First-principles data

compound  symmetry  system  theory  remark  result
clean (10$\bar{1}$0)-oriented InN surface  -  reaction Be (adatom) + In (top layer) → Be (top layer) + In (adatom) (an adatom's exchange into the top layer), surface cell area 1.61 nm²  rev-vdW-DF2//r2SCAN+rVV10  not checked against measurements; a carrier lies partly on the slab's underside  Δ$_{r}$E -1.57 eV
nitrogen-containing SiO$_{2}$ on the (001) surface of silicon  -  O atom (bonded to 2 Si at 1.60 to 1.68 Å with an angle of 153°; 2.5 Å from the defect's centre; 0.3 Å into the amorphous SiO2 from the interface) at a regular Si-Si bond with added H (charge -1; 1.2 Å into the Si from the interface) in a stack  HSE06 ΔSCF  atoms' shifts narrowly missed their lab check; one small model of the interface; atoms move off their sites  O 1s XPS peak shift toward higher binding energy from the average position inside the amorphous SiO$_{2}$ before the defect is introduced -1.53 eV
adsorbate-free Cu (111) facet  -  C atom (bonded to 3 H and C) of intact adsorbed acetic acid, adsorbate coverage of 1.14 per nm²  r2SCAN ΔSCF on r2SCAN+rVV10 geometries  not checked against measurements  C 1s BE shift due to initial-state effects (reference: C attached to 3 H and one other C in an isolated AcOH molecule, after addition of the work function of the surface without adsorbate) 1.10 eV
Si (silicon)  -  H-C pair ($\mathrm{H_{i}}$–$\mathrm{C_{i}}$), charge +1, Cs symmetry, atom: the defect's H, with 1 C as neighbours  r2SCAN meta-GGA  -  Einstein frequency along the stiffest axis (all other atoms fixed) 2848 1/cm; ν̃_E (intermediate-stiffness axis, all other atoms fixed) 1049 1/cm; lowest principal Einstein frequency of the atom with the rest of the lattice held fixed 954 1/cm
amorphous InGaZnO4 (cooled at 270 K/ps)  -  H atom (neighbours In at 1.90 Å (which has 5 O), In at 1.93 Å (4 O); nearest O at 2.42 and 2.45 Å) at interstitial H (charge -1; as H on metal; nearest metals In at 1.9 Å, In at 1.9 Å, Zn at 2.9 Å, Ga at 3.1 Å and Zn at 3.7 Å)  r2SCAN meta-GGA  such values missed their lab check, which had only other elements; a learned potential made the glass; usually not the lowest form at this charge  ²H quadrupole coupling constant C_Q 0.049 MHz; electric field gradient asymmetry parameter 0.36
NiAl  Pm-3m  N migration by the interstitial mechanism  r2SCAN meta-GGA  not checked against measurements  classical energy barrier to three-dimensional migration (no ZPE) 0.49 eV; migration energy for three-dimensional diffusion including zero-point energy 0.47 eV
Al$_{3}$Sc (scandium trialuminide)  Pm$\bar{3}$m  Ge at the Sc position, Δμ$_{i}$ ≤ 0 and vacancy E$_{f}$ ≥ 0 as the only bounds on the rich limits, no limits from other compounds  r2SCAN meta-GGA  not checked against measurements  solution energy of Ge under Al-rich conditions, relative to bulk Ge 1.56 eV; solution energy of Ge under Sc-rich conditions, relative to bulk Ge 3.53 eV
AlMe3 adsorbed on Si0.5Ge0.5(100)-(2×1), with one H on each dimer atom  -  coverage 0.82 × 10¹⁴ cm⁻², molecular state  RPBE-D3//r2SCAN+rVV10  not checked against measurements; one random arrangement of the alloy; at best metastable, as a reacted form is lower in r2SCAN+rVV10  E$_{ad}$ with ½ E(Al2Me6) as the gas-phase reference -0.07 eV